First-principles data

formula & symmetry & method & result & expt. \\
\hline
La4Y26HgN30 & P4/mmm & r²SCAN & density 5.91 g/cm³; energy above competing phases 34 meV/atom; cohesive energy 6.21 eV/atom; states at Fermi level 0.06 per eV per atom & - \\
Mg$_{3}$AsN & Ibca, orthorhombic & r²SCAN & density 3.04 g/cm³; energy above competing phases 242 meV/atom; cohesive energy 3.21 eV/atom; states at Fermi level 0.02 per eV per atom & - \\
thallium lutetium zinc sulfide (TlLuZnS$_{3}$) & Cmcm, orthorhombic & r²SCAN & density 6.25 g/cm³; energy above competing phases 45 meV/atom; cohesive energy 4.20 eV/atom & - \\
TaSe$_{2}$Br$_{2}$ & C2/m, monoclinic & r2SCAN+D4 & density 6.35 g/cm³ & - \\
Chevrel-phase LaMo$_{6}$Se$_{8}$ & - & r²SCAN & density 7.00 g/cm³; energy above competing phases -16 meV/atom; cohesive energy 4.76 eV/atom; states at Fermi level 0.51 per eV per atom & - \\
Li$_{4}$(C$_{2}$)(CN$_{2}$) & P4/mmm, tetragonal & r²SCAN & density 1.39 g/cm³; energy above competing phases 47 meV/atom; cohesive energy 4.72 eV/atom & - \\
MgZr$_{3}$C$_{2}$N$_{2}$ & R-3m, rhombohedral & r²SCAN & density 5.90 g/cm³; energy above competing phases 53 meV/atom; cohesive energy 6.71 eV/atom; states at Fermi level 0.09 per eV per atom & - \\
Ni & P6$_{3}$/mmc, hexagonal & r²SCAN & density 9.24 g/cm³; energy above competing phases 17 meV/atom; cohesive energy 4.64 eV/atom; states at Fermi level 1.30 per eV per atom & Ni (Fm-3m): cohesive energy 4.435 eV per atom; Ni (cubic, Fm-3m): density 8.9 g/cm³ (293 K) \\
Hg$_{3}$Zn$_{3}$Se$_{4}$S$_{2}$ & I-42d, tetragonal & r2SCAN+rVV10 & density 6.71 g/cm³; energy above competing phases 50 meV/atom; cohesive energy 2.56 eV/atom & - \\
LaReO$_{4}$(CO$_{3}$) & P2$_{1}$/c, monoclinic & r2SCAN+rVV10 & density 4.81 g/cm³; energy above competing phases 6 meV/atom; cohesive energy 6.28 eV/atom & - \\
AgInTeSe & I2$_{1}$2$_{1}$2$_{1}$, orthorhombic & r2SCAN+rVV10 & density 5.86 g/cm³; energy above competing phases 11 meV/atom; cohesive energy 3.16 eV/atom & - \\
cesium scandium selenide (CsSc$_{4}$Se$_{6}$) & Pmm2, orthorhombic & r²SCAN & density 4.17 g/cm³; energy above competing phases 11 meV/atom; cohesive energy 4.83 eV/atom; states at Fermi level 0.33 per eV per atom & - \\